Computed values

- amorphous Ga-Zn oxide (Ga:Zn = 5:1), Ga atom (bonded to 4 O; 2.43 Å from the defect) at interstitial H (charge +1; as a hydroxyl; nearest metals Ga at 2.4 Å, Ga at 2.5 Å, Ga at 2.9 Å, Ga at 3.0 Å and Ga at 3.0 Å): LAK on r2SCAN geometries (remark: such values missed their lab check; a learned potential made the glass) quadrupole coupling C_Q of ⁷¹Ga -13.0 MHz
- In-Ga-O in the amorphous phase (In:Ga at. ratio 1:5), Ga atom (bonded to 4 O at 1.85 to 1.94 Å), quenched sample no. 7, free of defects: r2SCAN with semicore states (remark: such values missed their lab check; a learned potential made the glass) quadrupole coupling C_Q of ⁷¹Ga -17.7 MHz
- Ga-Zn-O in the amorphous phase (Ga:Zn at. ratio 2:1), Ga atom (neighbours O at 1.83, 1.87 and 1.91 Å; H at 1.65 Å; nearest metal Zn at 2.89 Å; 1.65 Å from the defect) at an O vacancy holding one H (charge -1; as H on metal; the missing O was bonded to 2 Ga and 1 Zn; nearest metals Ga at 1.4 Å, Zn at 1.8 Å, Ga at 2.2 Å, Ga at 3.1 Å and Ga at 3.2 Å): r²SCAN (remark: such values missed their lab check; a learned potential made the glass; metals trap two of the electrons) quadrupole coupling C_Q of ⁷¹Ga 25.9 MHz, field-gradient asymmetry η 0.58
- amorphous In-Ga-Zn-O (In:Ga:Zn = 2:3:1), Ga atom (bonded to 5 O; 3.25 Å from the defect) at an O vacancy with one H 2.1 Å away (charge -1; as H on metal; the missing O was bonded to 1 In and 2 Ga; the metals nearest to the vacant site are Ga at 1.6 Å, Ga at 1.6 Å, In at 2.3 Å, Ga at 3.5 Å and Ga at 3.8 Å): r²SCAN (remark: such values missed their lab check; a learned potential made the glass; metals trap two of the electrons, and in HSE06 such forms are almost never as stable as charge +1) quadrupole coupling C_Q of ⁷¹Ga 15.1 MHz, field-gradient asymmetry η 0.25
- amorphous In-Ga oxide (In:Ga = 1:2), Ga atom (neighbours O at 1.87, 1.92, 2.13 and 2.18 Å; H at 1.55 Å; nearest metal Ga at 2.87 Å; 1.55 Å from the defect) at an O vacancy holding one H (charge +1; as H on metal; the missing O was bonded to 2 In and 1 Ga; nearest metals Ga at 1.9 Å, In at 2.7 Å, Ga at 3.0 Å, Ga at 3.2 Å and In at 3.2 Å): r²SCAN (remark: such values missed their lab check; a learned potential made the glass) quadrupole coupling C_Q of ⁷¹Ga -39.6 MHz, field-gradient asymmetry η 0.47
- amorphous In-Ga-Zn-O (In:Ga:Zn = 1:4:1), Ga atom (bonded to 5 O; 3.78 Å from the defect) at interstitial H (charge -1; as H on metal; nearest metals Ga at 1.7 Å, Zn at 1.9 Å, Zn at 2.6 Å, Ga at 3.1 Å and Ga at 3.3 Å): LAK on r2SCAN geometries (remark: such values missed their lab check; a learned potential made the glass; usually not the lowest form at this charge) quadrupole coupling C_Q of ⁷¹Ga 15.8 MHz
- Ga-Zn-O in the amorphous phase (Ga:Zn at. ratio 1:1), Ga atom (bonded to 4 O; 3.41 Å from the defect) at an O vacancy holding two H (charge 0; as two H on metals; the missing O was bonded to 2 Ga and 1 Zn; nearest metals Ga at 1.8 Å, Ga at 1.9 Å, Zn at 2.4 Å, Zn at 2.6 Å and Ga at 3.4 Å): HSE06 on r2SCAN geometries (remark: such values missed their lab check; a learned potential made the glass; includes a lasting rearrangement of the glass) quadrupole coupling C_Q of ⁷¹Ga 24.1 MHz
- amorphous Ga2O3, Ga atom (bonded to 5 O; 2.37 Å from the defect) at interstitial H (charge -1; as a hydroxyl; nearest metals Ga at 2.4 Å, Ga at 2.5 Å, Ga at 2.7 Å, Ga at 3.3 Å and Ga at 3.3 Å): LAK on r2SCAN geometries (remark: such values missed their lab check; a learned potential made the glass; metals trap two of the electrons; includes a lasting rearrangement of the glass) quadrupole coupling C_Q of ⁷¹Ga 28.9 MHz
- amorphous Ga-Zn oxide (Ga:Zn = 1:2), Ga atom (bonded to 4 O; 3.64 Å from the defect) at interstitial H (charge -1; as H on metal; nearest metals Ga at 1.6 Å, Zn at 2.9 Å, Zn at 3.1 Å, Ga at 3.2 Å and Zn at 3.4 Å): LAK on r2SCAN geometries (remark: such values missed their lab check; a learned potential made the glass; usually not the lowest form at this charge; the sign means little, as η is near 1) quadrupole coupling C_Q of ⁷¹Ga 15.5 MHz